Simulation summary

the transition state in the aqueous cleavage of the Ge-O bond of Ge(SiH3)3-OH (a cluster model of SiGe) by H2O2 (keeping its O-O bond), 3 further explicit waters, etchant at 1 mol/L, direct path with no adduct; at this point: Ge-O forms, Ge-O breaks and 4 H transfers by ωB97M-V/SMD//B3LYP-D4 => WBI(Ge–O_leaving) 0.49, IAO atomic charge at the Ge centre 0.32 e, intrinsic atomic orbital (IAO) charge of the departing oxygen -0.90 e, Ge-O WBO (bond being formed) 0.30